{"formula": "ErH3", "sg": "P-3c1", "xc": "r²SCAN", "5d orbital population per Er atom (occupied states)": 2.0, "band center ε_5d − E_F of occupied Er states [eV]": -3.96, "1s orbital population per H atom (occupied states)": 1.2, "band center ε_1s − E_F of occupied H states [eV]": -4.27}
{"formula": "CoNiTeO6", "sg": "P4_2nm, No. 102", "xc": "r2SCAN+U", "5p orbital population per Te atom (occupied states)": 1.2, "occupied Te 5p band centre relative to the VBM [eV]": -6.19, "2p orbital population per O atom (occupied states)": 5.0, "occupied O 2p band centre relative to the VBM [eV]": -3.46}
{"formula": "SrTeO4", "sg": "Pbcn, No. 60", "xc": "r²SCAN", "5s orbital population per Te atom (occupied states)": 0.7, "occupied Te 5s band centre relative to the VBM [eV]": -9.20, "5p orbital population per Te atom (occupied states)": 1.3, "occupied Te 5p band centre relative to the VBM [eV]": -5.02, "2p orbital population per O atom (occupied states)": 5.1, "occupied O 2p band centre relative to the VBM [eV]": -2.01}
{"formula": "NpUTl2S6", "sg": "P2_1/c, No. 14", "xc": "r2SCAN+rVV10", "6s orbital population per Tl atom (occupied states)": 1.9, "occupied Tl 6s band centre relative to the VBM [eV]": -3.79, "6p orbital population per Tl atom (occupied states)": 0.8, "6d orbital population per U atom (occupied states)": 2.9, "5f orbital population per U atom (occupied states)": 2.8, "occupied U 5f band centre relative to the VBM [eV]": -1.67}
{"formula": "C2H2N4O3", "sg": "P21/c", "xc": "r2SCAN+rVV10", "2p orbital population per C atom (occupied states)": 1.8, "occupied C 2p band centre relative to the VBM [eV]": -6.05, "1s orbital population per H atom (occupied states)": 0.5, "occupied H 1s band centre relative to the VBM [eV]": -8.56, "2p orbital population per O atom (occupied states)": 4.5, "occupied O 2p band centre relative to the VBM [eV]": -3.31}
{"formula": "Ga5Ni3Sc2", "sg": "Cmc2_1, No. 36", "xc": "r²SCAN", "4p orbital population per Ga atom (occupied states)": 2.3, "band center ε_4p − E_F of occupied Ga states [eV]": -3.41}
{"formula": "Ta3ZrCa3N8", "sg": "R-3m, No. 166", "xc": "r²SCAN", "4d orbital population per Zr atom (occupied states)": 2.1, "band center ε_4d − E_F of occupied Zr states [eV]": -4.54, "5d orbital population per Ta atom (occupied states)": 2.7, "band center ε_5d − E_F of occupied Ta states [eV]": -4.95, "2p orbital population per N atom (occupied states)": 4.3, "band center ε_2p − E_F of occupied N states [eV]": -4.11}
{"formula": "Hg3O2(SO4)", "sg": "P31", "xc": "r²SCAN", "5d orbital population per Hg atom (occupied states)": 9.8, "occupied Hg 5d band centre relative to the VBM [eV]": -5.00, "3p orbital population per S atom (occupied states)": 1.2, "occupied S 3p band centre relative to the VBM [eV]": -6.29, "2p orbital population per O atom (occupied states)": 5.0, "occupied O 2p band centre relative to the VBM [eV]": -3.07}
{"formula": "Tl2IF", "sg": "Pnma, No. 62", "xc": "r2SCAN+rVV10", "2p orbital population per F atom (occupied states)": 5.6, "occupied F 2p band centre relative to the VBM [eV]": -3.32}
{"formula": "Ti4N3", "sg": "C2/m", "xc": "r²SCAN", "3d orbital population per Ti atom (occupied states)": 2.6, "band center ε_3d − E_F of occupied Ti states [eV]": -2.99, "2p orbital population per N atom (occupied states)": 4.1, "band center ε_2p − E_F of occupied N states [eV]": -5.42}
{"formula": "C14H26Mo2N3NaO17", "sg": "P1", "xc": "r2SCAN+U+rVV10", "4d orbital population per Mo atom (occupied states)": 3.7, "occupied Mo 4d band centre relative to the VBM [eV]": -3.77, "2p orbital population per C atom (occupied states)": 2.5, "occupied C 2p band centre relative to the VBM [eV]": -5.65, "2p orbital population per O atom (occupied states)": 4.7, "occupied O 2p band centre relative to the VBM [eV]": -3.69}
{"formula": "PbTlKS2", "sg": "C2/m, No. 12", "xc": "r2SCAN+rVV10", "3p orbital population per K atom (occupied states)": 6.0, "occupied K 3p band centre relative to the VBM [eV]": -13.34, "6s orbital population per Tl atom (occupied states)": 1.7, "occupied Tl 6s band centre relative to the VBM [eV]": -5.00, "6p orbital population per Tl atom (occupied states)": 1.1, "6s orbital population per Pb atom (occupied states)": 1.8}
{"formula": "InZnRh2Sr2", "sg": "Ibam, No. 72", "xc": "r²SCAN", "4d orbital population per Rh atom (occupied states)": 8.9, "band center ε_4d − E_F of occupied Rh states [eV]": -1.79, "3d orbital population per Zn atom (occupied states)": 10, "band center ε_3d − E_F of occupied Zn states [eV]": -7.04, "5s orbital population per In atom (occupied states)": 1.3, "band center ε_5s − E_F of occupied In states [eV]": -5.87}
{"formula": "Ag5Pd2La4", "sg": "P2/m, No. 10", "xc": "r²SCAN", "4d orbital population per Ag atom (occupied states)": 9.8, "band center ε_4d − E_F of occupied Ag states [eV]": -5.08}
{"formula": "YCuZrS4", "sg": "Imma", "xc": "r²SCAN", "4d orbital population per Y atom (occupied states)": 1.8, "3d orbital population per Cu atom (occupied states)": 9.7, "occupied Cu 3d band centre relative to the VBM [eV]": -1.43, "4d orbital population per Zr atom (occupied states)": 2.6, "3p orbital population per S atom (occupied states)": 4.7, "occupied S 3p band centre relative to the VBM [eV]": -3.14}
{"formula": "AlSc6Te2", "sg": "P-62m, No. 189", "xc": "r²SCAN", "3d orbital population per Sc atom (occupied states)": 2.0, "band center ε_3d − E_F of occupied Sc states [eV]": -1.26, "3p orbital population per Al atom (occupied states)": 2.8, "band center ε_3p − E_F of occupied Al states [eV]": -1.78, "5s orbital population per Te atom (occupied states)": 1.7, "band center ε_5s − E_F of occupied Te states [eV]": -12.83}